Simulation summary

Crystal, Space group, Case, Method, Remark, Result
MgScPt, P31m, -, HSE06, -, density of states within about 0.4 eV of the Fermi energy 0.562 states/eV per atom
chalcopyrite AgAlS₂, -, "Te substituting for Al, 1 out of 10", WC, -, total spin magnetic moment of the cell 1 Bohr magnetons; maximum local spin moment 0.413 Bohr magnetons
Cd2Zn4S3Se3, P3m1, "neutral S interstitial, 48-atom cell", HSE06, -, maximum host-atom displacement Δr_max 1.230 angstrom
Al4 Fe5 W1, P4/mmm, -, EAM (force field), -, c44 64.87 GPa; Poisson's ratio (Voigt–Reuss–Hill average) 0.293; isotropic aggregate VP 4.360 km/s; transverse sound velocity vt of the polycrystalline aggregate 2.359 km/s; Debye temperature derived from elastic moduli 328.4 K
YAuSi, P31m, -, HSE06, -, density of states within about 0.4 eV of the Fermi energy 0.136 states/eV per atom
C4 Ta1 Ti3, Pm-3m, "neutral native C interstitial, 32-atom supercell, elemental reference states", PET-MAD-S 1.6 (machine-learned potential), -, formation enthalpy 3.38 eV
Ga8 Rh1 Sc2, P4/mmm, "neutral vacancy on the Sc sublattice, 33-atom supercell", MS-B86bl, -, density of states within about 0.4 eV of the Fermi energy 0.349 states/eV per atom
ScTi2N2, Immm, "(010) surface, 10.3 Å film", vdW-DF2, -, calculated band gap 0.00 eV
Mg1 S4 Sc1 Ti1, Imma, "neutral Sc antisite on the Mg site, 28-atom supercell, elemental reference states", HSE06, doubtful: it includes the strain energy of another functional's geometry, formation enthalpy -0.48 eV
Hf1 Pt2 S1 Se4 Te1, P1, -, rev-vdW-DF2, -, average volume per atom 23.2 Å3/atom
Co1 Cu1, P3m1, "Ni substituting for Co (site 5 of 7), dopant: Ni, 14.3%", PBEsol, -, cell length a 2.474 angstrom; unit-cell parameter c 28.70 angstrom; average distance from the dopant site to its 12 nearest neighbors 2.475 angstrom; ΔV/V (per-atom volumes) 0.030 %
C2 N4 Sr1 Zn1, P2₁/m, "S substituting for N (site 2 of 3), 1 out of 16", PBEsol, -, total spin magnetic moment of the cell 1 Bohr magnetons; maximum local spin moment 0.170 Bohr magnetons